## Ca2PdSi in P21/m
r2SCAN meta-GGA results
nearest-neighbour bond length d(Pd–Si): 2.41 Å
nearest-neighbour bond length d(Ca–Pd): 2.88 Å